willemite-II Si3N4 (I-43d, #220)
functional: PBE
remark: doubtful: it includes the strain energy of another functional's geometry
E − E(P63/m): 97.08 meV/atom